Crystal, Symmetry, Case, Functional, Result
VMo₃, Fm-3m, "(110) surface plane, 4.4 Å thin film", r²SCAN, surface energy σ 3.01 J m-2
Mg₂GeSiN₄, Pmn2₁, -, GGA-PBEsol, minimum optical phonon frequency ω_min at the Γ point (imaginary modes negative) 158.4 cm⁻¹
NbRh3, Pm-3m, -, mBEEF, density of electronic states g(E) within roughly 0.2 eV on either side of the Fermi level 0.468 states/eV per atom; average electron speed at the Fermi level 5.680 10⁵ m/s
SrVSi2O7, Cmcm, "S substituting for O (site 4 of 4), 1 in 28", r2SCAN+rVV10, total spin magnetic moment of the cell 4 μ_B; highest spin moment of any atom 0.780 μ_B